Computed values

## C12H14N4S2 in P-1
r2SCAN+rVV10 results
average frequency weighted by the C partial VDOS: 826 cm⁻¹
average frequency weighted by the H partial VDOS: 1672 cm⁻¹
average frequency weighted by the N partial VDOS: 679 cm⁻¹
average frequency weighted by the S partial VDOS: 309 cm⁻¹

## TbS2 in P21/c
r²SCAN results
average frequency weighted by the Tb partial VDOS: 105 cm⁻¹
average frequency weighted by the S partial VDOS: 243 cm⁻¹

## Pb(OH)I in Pnma
r²SCAN results
average frequency weighted by the Pb partial VDOS: 63 cm⁻¹
average frequency weighted by the O partial VDOS: 347 cm⁻¹
average frequency weighted by the H partial VDOS: 1588 cm⁻¹
average frequency weighted by the I partial VDOS: 62 cm⁻¹

## Sr2GeO4 in Ama2
r²SCAN results
average frequency weighted by the Sr partial VDOS: 131 cm⁻¹
average frequency weighted by the Ge partial VDOS: 295 cm⁻¹
average frequency weighted by the O partial VDOS: 408 cm⁻¹

## HfCoP in Pnma
r²SCAN results
average phonon wavenumber: 234 cm⁻¹
Debye temperature from the mean phonon frequency: 449 K
max. phononic bandgap width: 69 cm⁻¹
zero-point energy correction: 43.5 meV atom⁻¹
specific heat c_v at 298 K: 0.247 kJ/(kg K)

## Cr2TiTe4 in C2/m
r2SCAN+rVV10 results
average phonon wavenumber: 143 cm⁻¹
Debye temperature from the mean phonon frequency: 274 K
max. phononic bandgap width: 36 cm⁻¹
zero-point energy correction: 26.6 meV atom⁻¹
specific heat c_v at 298 K: 0.252 kJ/(kg K)

## SrCaZnN2 in I4mm
r²SCAN results
average frequency weighted by the Sr partial VDOS: 148 cm⁻¹
average frequency weighted by the Ca partial VDOS: 182 cm⁻¹
average frequency weighted by the Zn partial VDOS: 186 cm⁻¹
average frequency weighted by the N partial VDOS: 402 cm⁻¹

## Ca3In2As4 in Pnnm
r2SCAN+rVV10 results
average frequency weighted by the Ca partial VDOS: 163 cm⁻¹
average frequency weighted by the In partial VDOS: 120 cm⁻¹
average frequency weighted by the As partial VDOS: 147 cm⁻¹